According to G0W0 with spin-orbit coupling, defect chalcopyrite ZnGa2Se4 (space group I-4) has a calculated band gap of 2.8 eV. In the lab, it shows a band gap of 2.2 eV (defect chalcopyrite, 298 K, approximate).
According to HSE06, LiTl7S8O24F8 (space group Cm) has a calculated band gap of 6.1 eV.
At the r²SCAN+rVV10 level, Bi12TiO20 (space group I23) shows a bulk modulus of 67 GPa.
At the r²SCAN+rVV10 level, the (211) surface of Co8Pt (space group I4/mmm) shows a work function of 4.7 eV.